Crystal  Space group  Method  Result
manganese rhenium oxide (MnReO4)  No. 2  r²SCAN  ρ_calc 7.58 g/cm³; E_coh 5.53 eV/atom
CeCo5As3  Cmcm  GGA-PBE  ρ_calc 8.44 g/cm³; formation energy with respect to competing phases 40 meV atom⁻¹; E_coh 4.72 eV/atom; electronic density of states at the Fermi level N(EF) 0.99 per eV per atom